DFT results

formula & symmetry & method & result \\
\hline
CsKOHI & P2$_1$/m, No. 11 & r2SCAN+rVV10 & modulus of the potassium nuclear quadrupole coupling e²Qq/h 1.83 MHz; highest K NQR frequency 0.914 MHz; principal EFG component V$_{zz}$ at the O site 14.2 ×10²¹ V/m²; asymmetry parameter η of the O EFG tensor 0.03; modulus of the oxygen nuclear quadrupole coupling e²Qq/h 8.78 MHz; highest O NQR frequency 2.63 MHz \\
Mg2Ag3Zn & Cmmm & r2SCAN & modulus of the zinc nuclear quadrupole coupling e²Qq/h 3.54 MHz; highest Zn NQR frequency 1.06 MHz \\
LaInTe2 & R-3m & r2SCAN+rVV10 & modulus of the indium nuclear quadrupole coupling e²Qq/h 8.62 MHz; highest In NQR frequency 1.44 MHz; principal EFG component V$_{zz}$ at the Te site 4.01 ×10²¹ V/m²; asymmetry parameter η of the Te EFG tensor 0.00 \\
InMg$_2$ & Immm, No. 71 & r2SCAN & modulus of the indium nuclear quadrupole coupling e²Qq/h 129 MHz; highest In NQR frequency 21.3 MHz \\
NpCr$_2$K$_2$S$_6$ & C2/m, No. 12 & r2SCAN & modulus of the chromium nuclear quadrupole coupling e²Qq/h 2.17 MHz; highest Cr NQR frequency 1.08 MHz \\
Rb$_6$OBr$_4$ & R$\bar{3}$c, No. 167 & r2SCAN+rVV10 & modulus of the oxygen nuclear quadrupole coupling e²Qq/h 0.068 MHz; highest O NQR frequency 0.020 MHz \\
CrB & Pnma, No. 62 & r2SCAN & modulus of the boron nuclear quadrupole coupling e²Qq/h 0.121 MHz; highest B NQR frequency 0.064 MHz \\
Ir$_3$CoCa$_2$ & R$\bar{3}$m, No. 166 & r2SCAN & modulus of the cobalt nuclear quadrupole coupling e²Qq/h 62.7 MHz; highest Co NQR frequency 13.4 MHz \\
GaZnSr$_4$ & P$\bar{1}$, No. 2 & r2SCAN & modulus of the gallium nuclear quadrupole coupling e²Qq/h 17.1 MHz; highest Ga NQR frequency 9.19 MHz \\
Zn$_4$Zr$_3$Mg & I4/mmm, No. 139 & r2SCAN & modulus of the zinc nuclear quadrupole coupling e²Qq/h 6.32 MHz; highest Zn NQR frequency 1.79 MHz \\
HfLaGe & I4/mmm, No. 139 & r2SCAN & modulus of the hafnium nuclear quadrupole coupling e²Qq/h 448 MHz; highest Hf NQR frequency 93.7 MHz; principal EFG component V$_{zz}$ at the Ge site -0.18 ×10²¹ V/m²; asymmetry parameter η of the Ge EFG tensor 0.00; modulus of the germanium nuclear quadrupole coupling e²Qq/h 0.834 MHz; highest Ge NQR frequency 0.139 MHz \\
Zr2CoGa3 & P63/mmc & r2SCAN & modulus of the cobalt nuclear quadrupole coupling e²Qq/h 38.8 MHz; highest Co NQR frequency 8.31 MHz; principal EFG component V$_{zz}$ at the Ga site -7.11 ×10²¹ V/m²; asymmetry parameter η of the Ga EFG tensor 0.58; modulus of the gallium nuclear quadrupole coupling e²Qq/h 29.4 MHz; highest Ga NQR frequency 15.5 MHz \\
Ga$_2$Rh$_3$Ni & P4/mmm, No. 123 & r2SCAN & modulus of the gallium nuclear quadrupole coupling e²Qq/h 3.40 MHz; highest Ga NQR frequency 1.70 MHz \\
CuIrTi$_2$ & Cmcm, No. 63 & r2SCAN & modulus of the copper nuclear quadrupole coupling e²Qq/h 7.61 MHz; highest Cu NQR frequency 3.84 MHz \\
LaMgPt2P2 & P-3m1 & r2SCAN & modulus of the magnesium nuclear quadrupole coupling e²Qq/h 0.432 MHz; highest Mg NQR frequency 0.130 MHz; principal EFG component V$_{zz}$ at the P site -2.72 ×10²¹ V/m²; asymmetry parameter η of the P EFG tensor 0.00 \\
C$_{11}$H$_{13}$NO$_3$S & P$\bar{1}$, No. 2 & r2SCAN+rVV10 & modulus of the sulfur nuclear quadrupole coupling e²Qq/h 32.3 MHz; highest S NQR frequency 18.1 MHz \\
Zn$_2$Rh$_2$CaB & P4/mmm, No. 123 & r2SCAN & modulus of the boron nuclear quadrupole coupling e²Qq/h 1.68 MHz; highest B NQR frequency 0.841 MHz \\
HfMgO$_3$ & Pnma, No. 62 & r2SCAN & modulus of the hafnium nuclear quadrupole coupling e²Qq/h 1433 MHz; highest Hf NQR frequency 306 MHz \\
Mn$_4$ZrMg & F$\bar{4}$3m, No. 216 & r2SCAN & modulus of the zirconium nuclear quadrupole coupling e²Qq/h 11.7 MHz; highest Zr NQR frequency 3.50 MHz; principal EFG component V$_{zz}$ at the Mn site -3.11 ×10²¹ V/m²; asymmetry parameter η of the Mn EFG tensor 0.72; modulus of the manganese nuclear quadrupole coupling e²Qq/h 24.8 MHz; highest Mn NQR frequency 6.89 MHz \\
In$_2$NiGd & Cmcm, No. 63 & r2SCAN & modulus of the nickel nuclear quadrupole coupling e²Qq/h 11.8 MHz; highest Ni NQR frequency 6.19 MHz; principal EFG component V$_{zz}$ at the In site 8.87 ×10²¹ V/m²; asymmetry parameter η of the In EFG tensor 0.11; modulus of the indium nuclear quadrupole coupling e²Qq/h 166 MHz; highest In NQR frequency 27.6 MHz \\
Ba$_4$SbTe$_2$ & I4$_1$/amd, No. 141 & r2SCAN+rVV10 & modulus of the antimony nuclear quadrupole coupling e²Qq/h 45.4 MHz; highest Sb NQR frequency 13.6 MHz; principal EFG component V$_{zz}$ at the Te site -3.81 ×10²¹ V/m²; asymmetry parameter η of the Te EFG tensor 0.29 \\
La4GeSb2 & I-42d & r2SCAN+rVV10 & modulus of the germanium nuclear quadrupole coupling e²Qq/h 25.6 MHz; highest Ge NQR frequency 4.27 MHz; principal EFG component V$_{zz}$ at the Sb site 6.48 ×10²¹ V/m²; asymmetry parameter η of the Sb EFG tensor 0.91; modulus of the antimony nuclear quadrupole coupling e²Qq/h 85.0 MHz; highest Sb NQR frequency 22.8 MHz \\
Ti2CrCoRh2Al2 & P-4m2 & r2SCAN & modulus of the chromium nuclear quadrupole coupling e²Qq/h 2.98 MHz; highest Cr NQR frequency 1.49 MHz; principal EFG component V$_{zz}$ at the Co site -0.14 ×10²¹ V/m²; asymmetry parameter η of the Co EFG tensor 0.00; modulus of the cobalt nuclear quadrupole coupling e²Qq/h 1.39 MHz; highest Co NQR frequency 0.297 MHz \\
LiSbBr$_4$ & P2/m, No. 10 & r2SCAN+rVV10 & modulus of the antimony nuclear quadrupole coupling e²Qq/h 140 MHz; highest Sb NQR frequency 41.7 MHz \\